## a 4-atom Zn cluster on α-cristobalite SiO2(101) with 2.4 OSiMe3 and 2.4 OH per nm², lowest form found, unreacted with the surface
rev-vdW-DF2 results
remark: the same calculation in r2SCAN+rVV10 missed its lab check; an atom lies within the surface; includes the cost of raising sunken adatoms to the surface
binding energy per atom relative to isolated adatoms (positive = bound): 0.07 eV

## W cluster of 4 atoms on the hydroxylated α-Al2O3(0001) surface, with 15.3 bridging OH per nm², lowest-energy geometry found, no chemical reaction with the support
r2SCAN+rVV10 results
remark: this method missed its lab check; may include a change of the surface itself; the intact adatom is only metastable; rests on an intact structure that is metastable against reacting with the surface
binding energy per atom relative to isolated adatoms (positive = bound): 3.20 eV
energy to remove one atom from the cluster as an isolated adatom: 4.84 eV

## 3-atom Pd cluster on clean Ge(100), p(2×2) asymmetric-dimer reconstruction, lowest-energy structure found, surface reactions included
PBEsol results
remark: the same calculation in r2SCAN+rVV10 missed its lab check; an atom lies within the surface; the lowest form lies wholly beneath the top layer; it reacts with the surface, and a lower structure may well be missing
binding energy per atom relative to isolated adatoms (positive = bound): -0.10 eV
formation energy per atom with respect to bulk metal: -0.21 eV
per-atom atomisation energy of the adsorbed cluster into gas-phase atoms, leaving the clean slab: 4.66 eV

## 6-atom Ru cluster on TiN(111) capped by 1 ML NH occupying the N sites of the following layer, lowest-energy geometry found, no chemical reaction with the support
RPBE results
remark: the same calculation in r2SCAN+rVV10 missed its lab check; the intact adatom is only metastable; rests on an intact structure that is metastable against reacting with the surface; an idealized termination
binding energy per atom relative to isolated adatoms (positive = bound): 1.03 eV
energy to remove one atom from the cluster as an isolated adatom: 2.12 eV

## Pd_3/ZrN(100) (clean surface), lowest-energy geometry found, no chemical reaction with the support
r2SCAN+rVV10 results
remark: this method missed its lab check; the flat form isn't level
binding energy per atom relative to isolated adatoms (positive = bound): 0.30 eV
energy to remove one atom from the cluster as an isolated adatom: 0.41 eV
per-atom atomisation energy of the adsorbed cluster into gas-phase atoms, leaving the clean slab: 3.78 eV

## Ti_3 cluster on 1L-WS2, lowest-energy geometry found, no chemical reaction with the support
rev-vdW-DF2 results
remark: the same calculation in r2SCAN+rVV10 missed its lab check; the intact adatom is only metastable; rests on an intact structure that is metastable against reacting with the surface
binding energy per atom relative to isolated adatoms (positive = bound): 1.59 eV
energy to remove one atom from the cluster as an isolated adatom: 3.25 eV

## a 6-atom Nb cluster on monolayer MoSe2, lowest form found, unreacted with the surface
PBEsol results
remark: the same calculation in r2SCAN+rVV10 missed its lab check
binding energy per atom relative to isolated adatoms (positive = bound): 2.69 eV
formation energy per atom with respect to bulk metal: 2.32 eV
splitting energy into 3-atom + 3-atom adsorbed clusters: 4.16 eV

## Mo_3 on clean β-Si3N4(0001), lowest-energy geometry found, no chemical reaction with the support
r2SCAN+rVV10 results
remark: this method missed its lab check; the intact adatom is only metastable; the surface is metastable, as it has a lower form
binding energy per atom relative to isolated adatoms (positive = bound): 0.04 eV

## W_2/RuAl(110) (clean surface), lowest-energy geometry found, no chemical reaction with the support
r2SCAN+rVV10 results
remark: this method missed its lab check; the program warned about an electronic state; the slab's magnetism may be an artefact
binding energy per atom relative to isolated adatoms (positive = bound): 0.16 eV
energy to remove one atom from the cluster as an isolated adatom: 0.32 eV
formation energy per atom with respect to bulk metal: 1.94 eV
per-atom atomisation energy of the adsorbed cluster into gas-phase atoms, leaving the clean slab: 6.41 eV

## Pt6 cluster on Rh(111), lowest-energy geometry found, no chemical reaction with the support
r2SCAN+rVV10 results
remark: this method missed its lab check; a larger cell may hold a lower, longer shape; the program warned about an electronic state; the slab's magnetism may be an artefact
binding energy per atom relative to isolated adatoms (positive = bound): 0.68 eV
energy to remove one atom from the cluster as an isolated adatom: 1.29 eV
formation energy per atom with respect to bulk metal: 0.47 eV
per-atom atomisation energy of the adsorbed cluster into gas-phase atoms, leaving the clean slab: 5.64 eV
splitting energy into 4-atom + 2-atom adsorbed clusters: 1.87 eV
splitting energy into 3-atom + 3-atom adsorbed clusters: 1.42 eV

## Rh_3 cluster on Mo(110) with a 1/2 ML (2×1) O overlayer in threefold hollows, lowest-energy structure found, surface reactions included
RPBE results
remark: the same calculation in r2SCAN+rVV10 missed its lab check; may include a change of the surface itself; it reacts with the surface, and a lower structure may well be missing
binding energy per atom relative to isolated adatoms (positive = bound): 0.28 eV

## Rh_2 cluster on W(110) with a 1/2 ML (2×1) O overlayer in threefold hollows, lowest-energy structure found, surface reactions included
r2SCAN+rVV10 results
remark: this method missed its lab check; it reacts with the surface, and a lower structure may well be missing
binding energy per atom relative to isolated adatoms (positive = bound): 0.15 eV
formation energy per atom with respect to bulk metal: 0.19 eV

## a 5-atom Nb cluster on Cu(100), lowest form found, unreacted with the surface
r2SCAN+rVV10 results
remark: this method missed its lab check
binding energy per atom relative to isolated adatoms (positive = bound): 1.65 eV
energy to remove one atom from the cluster as an isolated adatom: 1.37 eV
formation energy per atom with respect to bulk metal: 1.39 eV
per-atom atomisation energy of the adsorbed cluster into gas-phase atoms, leaving the clean slab: 5.37 eV
splitting energy into 3-atom + 2-atom adsorbed clusters: 1.80 eV

## Ni_6 on a bare (110)-oriented rutile TiO2 substrate, lowest-energy geometry found, no chemical reaction with the support
HSE06+D3(BJ)//r2SCAN+rVV10 results
remark: the same calculation in r2SCAN+rVV10 missed its lab check; the program warned about an electronic state; depends on the slab's thickness
binding energy per atom relative to isolated adatoms (positive = bound): 0.62 eV
per-atom atomisation energy of the adsorbed cluster into gas-phase atoms, leaving the clean slab: 2.69 eV
splitting energy into 4-atom + 2-atom adsorbed clusters: 1.24 eV

## Nb_5/MgO(100) (clean surface), lowest-energy geometry found, no chemical reaction with the support
r2SCAN+rVV10 results
remark: this method missed its lab check
binding energy per atom relative to isolated adatoms (positive = bound): 2.52 eV
energy to remove one atom from the cluster as an isolated adatom: 2.83 eV
formation energy per atom with respect to bulk metal: 2.58 eV
per-atom atomisation energy of the adsorbed cluster into gas-phase atoms, leaving the clean slab: 4.18 eV
splitting energy into 3-atom + 2-atom adsorbed clusters: 4.02 eV

## Sb_5/1T-PtSe2 (monolayer), lowest-energy geometry found, no chemical reaction with the support
r2SCAN+rVV10 results
remark: this method missed its lab check; the intact adatom is only metastable
binding energy per atom relative to isolated adatoms (positive = bound): 1.70 eV
energy to remove one atom from the cluster as an isolated adatom: 1.35 eV